Q: What does r2SCAN+rVV10 with HSE06 band edges give for P63/mmc Hf(0001) on P-3m1 HfS2(0001) (remark: this method failed a lab check: a barrier's change between two metals on one substrate)?
A: The electron barrier is 0.22 eV and the hole barrier is 1.63 eV.

Q: What does r2SCAN with HSE06 band edges give for the WIr₃/Si(111) interface (remark: this method failed its lab check)?
A: The electron barrier is 0.67 eV and the hole barrier is 0.45 eV.

Task: estimate the r2SCAN+rVV10 with HSE06 band edges result for a hexagonal MnSb(101̄0) contact on orthorhombic GdScO₃(001) (remark: this method failed a lab check: a barrier's change between two metals on one substrate; 4f levels left out).
Answer: electron barrier 3.11 eV and hole barrier 3.17 eV

Q: What does r2SCAN+rVV10 with HSE06 band edges give for a delafossite PtCoO₂(011̄2) contact on trigonal BaZnO₂(011̄2) (remark: this method failed a lab check: a barrier's change between two metals on one substrate)?
A: The electron barrier is 1.60 eV and the hole barrier is 2.38 eV.

Q: What does r2SCAN+rVV10 with HSE06 band edges give for a monoclinic Cu₆Sn₅(001) contact on half-Heusler ZrCoBi(110) (remark: this method failed a lab check: a barrier's change between two metals on one substrate)?
A: The electron barrier is 0.55 eV and the hole barrier is 0.75 eV.

Q: What does r2SCAN with HSE06 band edges give for ScPt on Ge(110) (remark: this method failed its lab check)?
A: The electron barrier is 0.46 eV and the hole barrier is 0.20 eV.

Task: estimate the r2SCAN with HSE06 band edges result for Ti5Sn3 on InP(001) (remark: this method failed its lab check).
Answer: electron barrier 0.37 eV and hole barrier 0.96 eV

Task: estimate the r2SCAN+rVV10 with HSE06 band edges result for a tetragonal TiAl₃(001) contact on orthorhombic ThS₂(100) (remark: this method failed a lab check: a barrier's change between two metals on one substrate).
Answer: electron barrier -0.24 eV and hole barrier 1.89 eV

Task: estimate the r2SCAN+rVV10 with HSE06 band edges result for a trigonal ZrTe₂(0001) contact on orthorhombic TlF₃(101) (remark: this method failed a lab check: a barrier's change between two metals on one substrate).
Answer: electron barrier -0.24 eV and hole barrier 3.48 eV

Task: estimate the r2SCAN with HSE06 band edges result for the Hf₅Sn₃/GaN(0001) interface (remark: this method failed its lab check).
Answer: electron barrier -0.12 eV and hole barrier 3.27 eV

Q: What does r2SCAN+rVV10 with HSE06 band edges give for a hexagonal Ru(101̄1) contact on hexagonal ZnO(101̄0) (remark: this method failed a lab check: a barrier's change between two metals on one substrate)?
A: The electron barrier is 0.13 eV and the hole barrier is 2.39 eV.
Experiment gives Ru on ZnO a Schottky barrier for electrons of 0.76 eV (epitaxial MBE film on sapphire).

Q: What does r2SCAN with HSE06 band edges give for the Re₂P/diamond(100) interface (remark: this method failed its lab check)?
A: The electron barrier is 4.37 eV and the hole barrier is 0.93 eV.

Task: estimate the r2SCAN with HSE06 band edges result for Zr2Ni on CdZnTe2(001) (remark: this method failed its lab check).
Answer: electron barrier 0.71 eV and hole barrier 0.77 eV

Task: estimate the r2SCAN with HSE06 band edges result for the LaSi/AlGaAs₂(001) interface (remark: this method failed a lab check: a barrier's change between two contacts on one III–V crystal; this method failed a lab check: a barrier's change between two nitrides or other such compounds on Si or Ge).
Answer: electron barrier 0.50 eV and hole barrier 1.23 eV

Q: What does r2SCAN with hybrid band edges give for Ta₀.₇B₀.₃O₂.₂/4H-SiC (remark: a learned potential made the glass; this method failed a lab check: barrier for electrons)?
A: The electron barrier is 0.545 eV.

Task: estimate the r2SCAN with HSE06 band edges result for ZrIr2 on 4H-SiC(000-1) (remark: this method failed its lab check).
Answer: electron barrier 1.21 eV and hole barrier 1.93 eV

Q: What does r2SCAN with HSE06 band edges give for the Pt₂Si/O-terminated diamond(111) interface (remark: this method failed its lab check)?
A: The electron barrier is 3.08 eV and the hole barrier is 2.21 eV.

Task: estimate the r2SCAN with HSE06 band edges result for the ZrSi/InGaAs₂(001) interface (remark: this method failed a lab check: a barrier's change between two contacts on one III–V crystal; this method failed a lab check: a barrier's change between two nitrides or other such compounds on Si or Ge).
Answer: electron barrier -0.14 eV and hole barrier 0.66 eV

Task: estimate the r2SCAN+rVV10 with HSE06 band edges result for a cubic RhSi(100) contact on cubic YN(100) (remark: this method failed a lab check: a barrier's change between two metals on one substrate).
Answer: electron barrier -0.21 eV and hole barrier 1.27 eV

Q: What does r2SCAN with HSE06 band edges give for the ScPt₃/Ge(100) interface (remark: this method failed its lab check)?
A: The electron barrier is 0.42 eV and the hole barrier is 0.24 eV.

Q: What does r2SCAN with HSE06 band edges give for CoSi on 6H-SiC(0001) (remark: this method failed its lab check)?
A: The electron barrier is 0.98 eV and the hole barrier is 1.93 eV.
In experiments on CoSi on SiC (α), the Schottky barrier for electrons is 1.05 eV (n-type, polycrystalline silicide contact).

Task: estimate the r2SCAN with HSE06 band edges result for Rh2Sn on β-Ga2O3(100) (remark: this method failed its lab check).
Answer: electron barrier 0.47 eV and hole barrier 3.71 eV

Task: estimate the r2SCAN+rVV10 with HSE06 band edges result for a cubic TaC(100) contact on rhombohedral CaCN₂(011̄2) (remark: this method failed a lab check: a barrier's change between two metals on one substrate).
Answer: electron barrier 2.21 eV and hole barrier 2.65 eV

Task: estimate the r2SCAN with HSE06 band edges result for the Mo₂B/AlN(0001̄) interface (remark: this method failed its lab check).
Answer: electron barrier 2.31 eV and hole barrier 3.30 eV

Task: estimate the r2SCAN+rVV10 with HSE06 band edges result for monolayer HfS2 on Pt(100) (remark: the sheet didn't stay whole; this method failed a lab check: a barrier's change between two contacts, against spectra).
Answer: electron barrier 0.726 eV and hole barrier 1.327 eV

Q: What does r2SCAN+rVV10 with HSE06 band edges give for monolayer SnS2 on Al(110) (remark: the sheet didn't stay whole; this method failed a lab check: a barrier's change between two contacts, against spectra)?
A: The electron barrier is 1.244 eV and the hole barrier is 1.22 eV.

Task: estimate the r2SCAN with HSE06 band edges result for Ni3Sn4 on 6H-SiC(000-1) (remark: this method failed its lab check).
Answer: electron barrier 1.42 eV and hole barrier 1.49 eV

Task: estimate the r2SCAN with HSE06 band edges result for Sc5Sn3 on diamond(110) (remark: this method failed its lab check).
Answer: electron barrier 4.03 eV and hole barrier 1.27 eV

Q: What does r2SCAN+rVV10 with HSE06 band edges give for Pm-3m SmRh(110) on Pnma MoO3(100) (remark: this method failed a lab check: a barrier's change between two metals on one substrate; 4f levels left out)?
A: The electron barrier is 0.19 eV and the hole barrier is 3.02 eV.

Task: estimate the r2SCAN+rVV10 with HSE06 band edges result for a 3C-Ag(100) contact on B1 LuN(100) (remark: this method failed a lab check: a barrier's change between two metals on one substrate).
Answer: electron barrier -0.11 eV and hole barrier 1.17 eV

Task: estimate the r2SCAN with hybrid band edges result for Al₀.₆Ti₀.₄O₁.₇/GaSb (remark: a learned potential made the glass; this method failed its lab check).
Answer: electron barrier 1.525 eV and hole barrier 3.812 eV

Task: estimate the HSE result for the interface of C49-TiSi2(010) on Si0.5Ge0.5(001) (remark: an idealized interface; the same calculation in r2SCAN failed its lab check).
Answer: electron barrier 0.53 eV and hole barrier 0.40 eV